r2SCAN gives Ru4CoAl5 (P4/mmm) a computed energy band gap of 0.0 eV.